Simulation summary

With r²SCAN+rVV10, we obtain for the band of the Si-O stretch of O bonded to Hf and Si (one mode per cell) at the reacting site before the step O-H* + O-HfCl3* → (O)2HfCl2* + HCl (earlier: HfCl4 binds at O-H and loses Cl as HCl) on amorphous SiO2 with 4.1 OH/nm² (cell covering 1.5 square nanometres) (remark: such values missed their lab check in r2SCAN+rVV10; one small patch, and a learned potential made the glass) a harmonic wavenumber of 1080 cm-1 and a harmonic wavenumber with D in place of H of 1082 cm-1. With r²SCAN+rVV10, we obtain for the band of the antisymmetric deformation of CH3 bonded to three Ru (2 modes per cell) at the reacting site after the step NMe2* → NMe* + CH3* (earlier: NMe2 is adsorbed alone) on clean Ru(0001) (cell covering 1.0 square nanometres) (remark: such values missed their lab check in r2SCAN+rVV10; the product may have lower forms) a harmonic wavenumber (intensity-weighted mean) of 1321 cm-1 and a harmonic wavenumber with D in place of H of 959 cm-1. Calculations on the band of the bend of OH bonded to Si (4 modes per cell) at the reacting site before the step O-H* + Hf(NMe2)4 → O-Hf(NMe2)3* + HNMe2 on OH/NH-terminated β-Si3N4(0001) (6.0 OH nm⁻², 6.0 NH nm⁻²) (cell covering 1.5 square nanometres) with rev-vdW-DF2 (remark: such values missed their lab check in r2SCAN+rVV10) yield a harmonic wavenumber (intensity-weighted mean) of 977 cm-1. With DFT (PBEsol), we obtain for the band of the Ge-H stretch of GeH bonded to Ge and two Si (one mode per cell) at the reacting site after the step O-H* + Hf(NMe2)4 → O-Hf(NMe2)3* + HNMe2 on Si0.5Ge0.5(100), with OH on each dimer's Si and H on its Ge, on alternate sides of the row (cell covering 1.2 square nanometres) (remark: one random arrangement of the alloy; the product may have lower forms) a harmonic wavenumber of 1951 cm-1. With DFT (PBEsol), we obtain for the band of the Mo-C stretch of C bonded to Mo and O (one mode per cell) at the reacting site after the step Mo(CO)6 → Mo(CO)5* + CO* on bare Cu(111) (0.9 nm² cell) (remark: such values missed their lab check in r2SCAN+rVV10; the product may have lower forms) a harmonic wavenumber of 409 cm-1. With r²SCAN+rVV10, we obtain for the band of the O-H stretch of hydrogen-bonded OH bonded to two Hf (one mode per cell) at the reacting site after the step N-H* + SiMe3(NMe2) → N-SiMe3* + HNMe2 on amine-functionalized monoclinic HfO2(001) (3.8 bridging NH2 per nm², 3.8 bridging OH per nm²) (cell covering 1.1 square nanometres) (remark: such values missed their lab check in r2SCAN+rVV10; the product may have lower forms) a harmonic wavenumber of 3010 cm-1 and a harmonic wavenumber with D in place of H of 2197 cm-1. Calculations on phosphorus on the nitrogen site adjacent to phosphorus on the nitrogen site in wurtzite gallium nitride (P63mc) (charge +2, Cs symmetry, local vibrational mode: the 2nd highest of 4, in a phonon gap) with r2SCAN meta-GGA (remark: its lab check passed, but had no case like this) yield a harmonic wavenumber of 448 cm-1. Calculations on B on Ga's site next to O on As's site in zinc-blende GaAs (F-43m) (charge -1, Cs symmetry, local vibrational mode: the 2nd highest of 4) with r2SCAN meta-GGA yield a harmonic wavenumber of 548 cm-1, a harmonic wavenumber (64-site cell, one k-point) of 553 cm-1, a harmonic wavenumber (¹⁰B in place of ¹¹B at the defect's B) of 572 cm-1 and a harmonic wavenumber (¹⁸O in place of ¹⁶O at the defect's O) of 547 cm-1. With r2SCAN meta-GGA, we obtain for Be on Ga's site in zinc-blende GaSb (F-43m) (charge -1, Td symmetry, local vibrational mode: the only one, 3-fold degenerate) a harmonic wavenumber of 435 cm-1 and a harmonic wavenumber (64-site cell, one k-point) of 422 cm-1. With r²SCAN+rVV10, we obtain for the band of the bend of OH bonded to two Al (the 2nd highest in wavenumber of 7 such; 2 modes per cell) at the reacting site before the step O-H* + (O)2MoF4* → (O)3MoF3* + HF (earlier: MoF6 binds at O-H and loses F as HF, then the grafted group loses F as HF to another O-H) on hydroxylated alpha-Al2O3 (0001) carrying 15.3 × 10¹⁴ bridging OH/cm² (cell covering 1.4 square nanometres) (remark: such values missed their lab check in r2SCAN+rVV10) a harmonic wavenumber (intensity-weighted mean) of 956 cm-1 and a harmonic wavenumber with D in place of H of 750 cm-1. With r²SCAN+rVV10, we obtain for the band of the antisymmetric deformation of CH3 bonded to Ga and Mo (the lower in wavenumber of 2 such; one mode per cell) at the reacting site after the step GaMe3 → GaMe2* + Me* on bare Mo(110) (1.1 nm² cell) (remark: such values missed their lab check in r2SCAN+rVV10; the product may have lower forms) a harmonic wavenumber of 1361 cm-1 and a harmonic wavenumber with D in place of H of 983 cm-1. Calculations on N on Se's site next to Ta on W's site in 2H-WSe2 (P63/mmc) (2H polytype, at the measured lattice, charge 0, Cs symmetry, local vibrational mode: the 4th highest of 4, mostly of atoms other than the defect's N, in a phonon gap) with r2SCAN meta-GGA (remark: its lab check passed, but had no case like this) yield a harmonic wavenumber of 164 cm-1. With r²SCAN+rVV10, we obtain for the band of the umbrella of CH3 bonded to C (2 modes per cell) at the reacting site before the step O-AlMe(OiPr)* + H2O → O-Al(OH)(OiPr)* + CH4 (earlier: AlMe2(OiPr) monomer binds at O-H and loses Me as CH4) on amorphous InGaZnO4 with 6.9 OH/nm² (cell covering 1.2 square nanometres) (remark: such values missed their lab check in r2SCAN+rVV10; one small patch, and a learned potential made the glass) a harmonic wavenumber (intensity-weighted mean) of 1390 cm-1. With DFT (PBEsol), we obtain for the band of the Mo-Cl stretch of Cl bonded to Mo (one mode per cell) at the reacting site after the step MoO2Cl2 → MoO2Cl* + Cl* on clean InP(110) (cell covering 1.5 square nanometres) (remark: the product may have lower forms) a harmonic wavenumber of 447 cm-1. Calculations on the band of the Si-O stretch of OH bonded to Si (5 modes per cell) at the reacting site before the step O-H* + SiMe3(NMe2) → O-SiMe3* + HNMe2 on Si(111) with a full monolayer of OH groups in on-top sites (cell covering 1.2 square nanometres) with rev-vdW-DF2 (remark: an idealized termination) yield a harmonic wavenumber (intensity-weighted mean) of 798 cm-1. Calculations on N on S's site next to N on S's site in 2H-WS2 (P63/mmc) (2H polytype, at the measured lattice, charge 0, Cs symmetry, local vibrational mode: the highest of 8, shared by the defect's N and N) with RPBE yield a harmonic wavenumber of 608 cm-1.